Computed values

PBE+D4 gives Al substituting for Cd (next to 3 Se and 1 Te) in Cd2SeTe (R3m) (1 in 14) (remark: doubtful: it includes the strain energy of another functional's geometry) a substitution energy E_sub of 0.47 eV.
optB88-vdW predicts that Mg substituting for Sb (site 1 of 3) in BiSb3Se6 (Cm) (1 in 9) (remark: doubtful: it includes the strain energy of another functional's geometry) has a substitution energy E_sub of -1.71 eV.
WC predicts that an indium atom occupying a silicon lattice site (In_Si) in SiGe (R-3m) (substituted fraction x = 1/14) (remark: doubtful: it includes the strain energy of another functional's geometry) has a substitution energy E_sub of 1.07 eV.
LDA gives a lead atom occupying a lithium lattice site (Pb_Li) (6-fold site) in Li3N (P6/mmm) (substituted fraction x = 1/24) (remark: doubtful: it includes the strain energy of another functional's geometry) a substitution energy E_sub of 2.19 eV.
LDA predicts that a sulfur atom occupying a bromine lattice site (S_Br) in RbSn2AsBr2 (P-6m2) (substituted fraction x = 1/8) (remark: doubtful: it includes the strain energy of another functional's geometry) has a substitution energy E_sub of 1.29 eV.
SevenNet-l3i5 (machine-learned potential) predicts that an oxygen atom occupying a carbon lattice site (O_C) in Hf2InC MAX phase (substituted fraction x = 1/8) has a substitution energy E_sub of -2.05 eV.
LDA predicts that an antimony atom occupying a silicon lattice site (Sb_Si) (site 4 of 4) in ZrTiSi4 (Amm2) (substituted fraction x = 1/20) (remark: doubtful: it includes the strain energy of another functional's geometry) has a substitution energy E_sub of 1.22 eV.
PBE gives a nitrogen atom occupying an oxygen lattice site (N_O) (2-fold site) in Sr2HfZrO6 (I4/m) (substituted fraction x = 1/18) a substitution energy E_sub of 5.55 eV.
PBEsol gives an aluminum atom occupying a silicon lattice site (Al_Si) (next to 3 Co, 1 Ni and 1 Si) in HfCoNiSi2 (C2/m) (substituted fraction x = 1/12) a substitution energy E_sub of 1.24 eV.
PBEsol predicts that an indium atom occupying a cadmium lattice site (In_Cd) in LiCdC12 (P6/mmm) (substituted fraction x = 1/4) has a substitution energy E_sub of 0.57 eV.
LDA gives P substituting for Ge (site 6 of 7) in Ge7Sn (P3m1) (1 in 28) a substitution energy E_sub of 0.39 eV.
MACE-MPA-0 (machine-learned potential) gives an arsenic atom occupying a sulfur lattice site (As_S) in a sheet of Hf3Se5S (substituted fraction x = 1/4) a substitution energy E_sub of 2.23 eV.
PBE predicts that a silver atom occupying a copper lattice site (Ag_Cu) in ScCu2 (I4/mmm) (substituted fraction x = 1/18) has a substitution energy E_sub of 0.11 eV.
LDA gives an aluminum atom occupying a zinc lattice site (Al_Zn) in Be4PdZn (F-43m) (substituted fraction x = 1/4) a substitution energy E_sub of -0.55 eV.
PBEsol predicts that a chlorine atom occupying a tellurium lattice site (Cl_Te) (3-fold site) in SnGe2SeTe2 (P3m1) (substituted fraction x = 1/8) (remark: doubtful: it includes the strain energy of another functional's geometry) has a substitution energy E_sub of -0.02 eV.
MACE-MPA-0 (machine-learned potential) gives an oxygen atom occupying a nitrogen lattice site (O_N) (next to 3 Si) in Zr3Si3N8 (R3) (substituted fraction x = 1/16) a substitution energy E_sub of -2.40 eV.
RPBE predicts that an antimony atom occupying a silicon lattice site (Sb_Si) (site 2 of 3) in CSi7 (R3) (substituted fraction x = 1/28) (remark: doubtful: it includes the strain energy of another functional's geometry) has a substitution energy E_sub of 1.77 eV.
PBE+D3(BJ) gives a phosphorus atom occupying a sulfur lattice site (P_S) in Ga4TeSe2S (P3m1) (substituted fraction x = 1/4) a substitution energy E_sub of 1.41 eV.
r2SCAN predicts that a carbon atom occupying a nitrogen lattice site (C_N) (next to 4 Ga) in Ga3AlN2P2 (Cm) (substituted fraction x = 1/8) has a substitution energy E_sub of 2.05 eV.
vdW-DF-cx gives a phosphorus atom occupying a sulfur lattice site (P_S) in Mo2SSe3 (P3m1) (substituted fraction x = 1/4) (remark: doubtful: it includes the strain energy of another functional's geometry) a substitution energy E_sub of 1.73 eV.
r2SCAN predicts that an aluminum atom occupying a calcium lattice site (Al_Ca) in CaMgF4 (I4_1md) (substituted fraction x = 1/4) has a substitution energy E_sub of 4.60 eV.
PBEsol gives a selenium atom occupying an antimony lattice site (Se_Sb) in Na2Mg2SbAs (Pmma) (substituted fraction x = 1/4) a substitution energy E_sub of -0.47 eV.
SevenNet-l3i5 (machine-learned potential) gives a nitrogen atom occupying an oxygen lattice site (N_O) (next to 4 Sn) in SnGeO2 (P4/nmm) (substituted fraction x = 1/16) (remark: doubtful: it includes the strain energy of another functional's geometry) a substitution energy E_sub of 3.48 eV.
BLYP gives Al substituting for Zn (next to 1 S and 3 Se) in Zn2SSe (P3m1) (1 in 18) (remark: doubtful: it includes the strain energy of another functional's geometry) a substitution energy E_sub of 0.39 eV.
SevenNet-l3i5 (machine-learned potential) gives a nitrogen atom occupying an oxygen lattice site (N_O) (4-fold site) in Na2Zn2O3 (P4_32_12) (substituted fraction x = 1/12) a substitution energy E_sub of 4.39 eV.
SevenNet-l3i5 (machine-learned potential) gives a phosphorus atom occupying a nitrogen lattice site (P_N) (next to 6 Mo) in WMo3N4 (P-3m1) (substituted fraction x = 1/16) a substitution energy E_sub of 0.62 eV.
PBE gives Cl substituting for O in ceria (CeO2) (Fm-3m) (1 in 16) a substitution energy E_sub of 3.79 eV.
PBE gives an antimony atom occupying a tantalum lattice site (Sb_Ta) in Ta2O2F3 (C2/c) (substituted fraction x = 1/8) a substitution energy E_sub of 2.29 eV.
PBE gives a tungsten atom occupying a scandium lattice site (W_Sc) (site 2 of 2) in Sc6CdIn (P-6m2) (substituted fraction x = 1/18) (remark: doubtful: it includes the strain energy of another functional's geometry) a substitution energy E_sub of 1.16 eV.
optB88-vdW gives Sb substituting for Se in Ga2SeS (P-6m2) (1 in 8) (remark: doubtful: it includes the strain energy of another functional's geometry) a substitution energy E_sub of 2.17 eV.
SevenNet-l3i5 (machine-learned potential) gives Si substituting for B in InBNSb (P3m1) (1 in 9) a substitution energy E_sub of -0.13 eV.
PBE predicts that a lead atom occupying an indium lattice site (Pb_In) in zinc-blende InSb (F-43m) (substituted fraction x = 1/16) (remark: doubtful) has a substitution energy E_sub of 0.80 eV.